Calculated properties

| crystal | symmetry | system | method | remark | result |
|---|---|---|---|---|---|
| CO₂ | P4₂/mnm | at a pressure of 6 GPa | r²SCAN+D3(BJ) | - | calculated band gap 7.29 eV |
| AlNi3Pt4 | I4/mmm | - | HSE | - | energy of formation -0.62 eV per atom |
| BaFeSeO₆ | P312 | at the lattice parameters of BaFeTeO₆ | r²SCAN+rVV10 | doubtful: a control may not isolate what it is meant to, or may not be quite as described | largest spin moment on one atom 1.792 μB |
| W₂IrCuAl₂ | F222 | - | GGA-PBEsol | without LO-TO splitting | top optical phonon 377 cm⁻¹ |